Simulation summary

compound & symmetry & case & lab value & method & remark & result \\
\hline
VTl2F4 & I4/mmm & +2.4% biaxial strain in the (001) plane, other dimensions held & - & DFT-PBEsol & - & magnetic moment per atom 0.4 μB/atom \\
triclinic SnCa$_{3}$Ge$_{2}$Te$_{6}$ & No. 1 & - & - & DFT-PBEsol & - & heat of formation -0.9 eV atom⁻¹ \\
Bi2Ge2O7 & C2/m & at 12 GPa & - & DFT-PBEsol & - & mean atomic volume 12 Å3/atom \\
rhombohedral CsClF$_{6}$ & No. 166 & - & - & mBEEF & - & heat of formation -1.3 eV atom⁻¹ \\
trigonal zinc sulfide & No. 156 & (0001) biaxial strain, ε$_{∥}$ = +2.4%, ε$_{⊥}$ = 0 & - & DFT (r2SCAN) & - & mean nearest-neighbor separation 2.359 Å; smallest first-neighbour distance of sulfur 2.357 Å; longest S–neighbour distance in the first coordination sphere 2.377 Å \\
B2 FeCo & - & - & saturation moment per atom 2.5 μB (0 K) & r2SCAN+rVV10 & - & magnetic moment per atom 2.4 μB/atom \\
CdAs2 & I4122 & - & band gap 1.0 eV (approximate value, crystalline) & optB88-vdW & - & computed bandgap energy 0.3 eV \\
monoclinic AuK$_{5}$Br$_{4}$ & No. 12 & - & - & PET-OMAD-S (machine-learned potential) & - & mean atomic volume 35 Å3/atom \\
tetragonal GaCu$_{2}$Mn & No. 123 & - & - & DFT (r2SCAN) & not the ground state & heat of formation -0.1 eV atom⁻¹ \\
In2GaN2As & P3m1 & - & - & DFT (r2SCAN) & - & mean atomic volume 18 Å3/atom \\
Ga8AsN7 & P3m1 & - & - & GFN1-xTB (tight binding) & - & mean atomic volume 14 Å3/atom \\
trigonal Zn$_{2}$CdSe$_{3}$ & No. 156 & at a pressure of 1.5 GPa & - & Stillinger-Weber (force field) & - & mean atomic volume 24 Å3/atom \\
rhombohedral HfIn$_{2}$N$_{2}$ & No. 166 & - & - & rVV10 & doubtful: the gap is so narrow that the bands may be inverted & electron effective mass m* 0.90 m₀ \\
hexagonal SnCr$_{3}$Ge$_{2}$ & No. 191 & - & - & SevenNet-l3i5 (machine-learned potential) & - & isotropic shear modulus μ (Hill approximation) 57.64 GPa; E$_{VRH}$ 152.4 GPa; C$_{11}$ 223.5 GPa; C$_{12}$ 108.7 GPa; C$_{13}$ 86.59 GPa; C$_{33}$ 278.9 GPa \\
rhombohedral bismuth scandate & No. 161 & - & - & hybrid DFT (HSE06) & - & computed smallest direct gap 4.357 eV \\
InAl2P2Sb & Cm & +1.2% uniaxial strain along [100] & - & DFT (r2SCAN) & - & computed smallest direct gap 1.359 eV \\
Na3Ag2F4Br & Cm & - & - & r2SCAN+D3(BJ) & - & electron effective mass m* 0.47 m₀ \\
hexagonal ZnV$_{4}$C$_{2}$Sb & No. 187 & - & - & SevenNet-0 (machine-learned potential) & - & B$_{0}$ 135 GPa \\
cubic cesium potassium antimonide & No. 225 & - & band gap 1.0 eV (cubic, AlCu2Mn type, p-type) & hybrid DFT (HSE06) & - & computed bandgap energy 1.6 eV \\
trigonal Hf$_{2}$SSe$_{2}$Te & No. 156 & - & - & r2SCAN+D3(BJ) & - & N(E) within ~0.2 eV of E$_{F}$ 0.127 states/eV per atom \\
monoclinic SrSb$_{3}$ & No. 12 & - & - & hybrid DFT (HSE06) & - & softest optical mode frequency at q = 0 (negative if unstable) 26.36 cm-1 \\
rhombohedral NiHfSi$_{4}$ & No. 166 & - & - & PET-OMat-S (machine-learned potential) & - & mean atomic volume 16 Å3/atom \\
MgCdHg3S5 & R3m & - & - & M06-2X & - & computed bandgap energy 3.5 eV \\
trigonal Cd$_{6}$STe$_{5}$ & No. 164 & - & - & r2SCAN+rVV10+SOC & - & mean atomic volume 26 Å3/atom \\
Ca2La2Al3GaSi4 & Cm & - & - & DFT-PBEsol & - & mean atomic volume 22 Å3/atom \\
trigonal In$_{3}$CuCo & No. 156 & - & - & PBEsol+DMFT & - & maximum long-time d-shell magnetic moment in the paramagnetic phase 0.203 μB; largest instantaneous d-electron local moment 1.395 μB; ratio of the quasiparticle effective mass to the band mass 1.355 \\
cubic RhZn$_{6}$Ti & No. 225 & - & - & PET-OMat-S (machine-learned potential) & - & isotropic shear modulus μ (Hill approximation) 37.70 GPa; E$_{VRH}$ 102.6 GPa; C$_{11}$ 149.9 GPa; C$_{12}$ 109.5 GPa; C$_{44}$ 57.16 GPa; Poisson's ratio from the Hill-averaged bulk and shear moduli 0.361 \\
tetragonal Mn$_{2}$V & No. 139 & - & - & DFT (LDA) & - & mean atomic volume 11 Å3/atom \\
beta-cobalt aluminide & - & - & - & vdW-DF-cx & without LO-TO splitting & highest-frequency Γ mode without LO–TO splitting 339 cm-1 \\
tetragonal Al$_{2}$MgGeN$_{4}$ & No. 121 & - & - & DFT-PBEsol & - & computed smallest direct gap 3.297 eV \\
GaTa$_{2}$C MAX phase & No. 194 & - & - & r2SCAN+SOC & - & mean atomic volume 14 Å3/atom \\
tetragonal Sc$_{3}$LaN$_{4}$ & No. 123 & - & - & DFT-PBEsol & - & N(E) within ~0.2 eV of E$_{F}$ 0.149 states/eV per atom; isotropic shear modulus μ (Hill approximation) 103.4 GPa; E$_{VRH}$ 254.9 GPa; C$_{11}$ 311.0 GPa; C$_{12}$ 76.77 GPa; C$_{13}$ 86.98 GPa \\